DFT results

Within r²SCAN, a (0 0 1) slab of Sr₅Si₃ (#140) (Si termination above 2 Sr) is found to have an electron work function of 4.11 eV.
Within r²SCAN with HSE06 band edges, V on Mg's site in brannerite-type MgV2O6 (C2/m) (in the growth that favours it most) is found to have a ΔHf (EF = E_VBM + Eg/2) of 0.07 eV.
The Al-vacancy pair (AlGa–VGa) in monoclinic Ga₂O₃ was studied in HSE06 (remark: the host may rearrange around Al_Ga–v_Ga(-2); Al_Ga–v_Ga can rearrange into a lower defect; the host may rearrange around v_Ga(-2); v_Ga can rearrange into a lower defect), where its association energy for EF = Ev + Eg/2 (positive means attraction) equals 0.06 eV.
Within HSE06, Zr on Lu's site in LuNbO4 (P2/c) (remark: further charges may be stable) is found to have a transition level ε(+/0) measured from the VBM of 4.15 eV and a transition level ε(+/0) measured down from the CBM of 0.83 eV.
A (1 0 1̄) slab of BaSn₂O₄H₂ (#11) (H (out of OH) termination above O (out of OH) and H) was studied in r²SCAN+rVV10, where its isotropic surface stress f (tensile positive) equals 0.3 N/m.
Within r²SCAN, the random-alloy phase of V₃Ge₀.₅Al₀.₅ (#223) is found to have a mean abs. μ_spin in V spheres of 0.81 Bohr magnetons.
Within r²SCAN, a (101̄0) slab of Sn₃Ca₉N₂ (#164) (2 Ca termination above SnN) is found to have an electron work function of 3.02 eV.
The (103) surface of Mg7Zr (I4/mmm) (ending in Mg over Mg and Mg) was studied in r²SCAN, where its average surface formation energy equals 1.09 J m-2 and its isotropic part of the mean tensile surface stress equals 0.3 N/m.
Interstitial O (Oᵢ) in NbLi₃O₄ (#13) was studied in HSE06, where its transition level ε(3+/+) measured from the VBM equals 0.71 eV, its transition level ε(3+/+) measured down from the CBM equals 4.77 eV, its transition level ε(+/0) measured from the VBM equals 1.17 eV, its transition level ε(+/0) measured down from the CBM equals 4.31 eV, its transition level ε(0/2-) measured from the VBM equals 3.63 eV and its transition level ε(0/2-) measured down from the CBM equals 1.85 eV.
Within r²SCAN with HSE06 band edges, a S-on-Ge antisite (SGe) in GeS₂ (#122) is found to have a transition level ε(-/2-) measured from the VBM of 2.46 eV and a transition level ε(-/2-) measured down from the CBM of 1.25 eV.
Within HSE06, the random-alloy phase of (La₀.₇₅Bi₀.₂₅)₂Sn₂O₇ (#227) is found to have a calculated band gap Eg of 4.30 eV.
Within r²SCAN with HSE06 band edges, a Mg substitutional on Nd (MgNd) in TiNdNaO₄ (#129) (remark: further charges may be stable; The perfect crystal gains by a distortion that a defect or a carrier set off in another calculation, so it is probably unstable at 0 K, and these numbers are for the undistorted form; 4f levels left out) is found to have a transition level ε(0/-) measured from the VBM of 1.30 eV and a transition level ε(0/-) measured down from the CBM of 2.99 eV.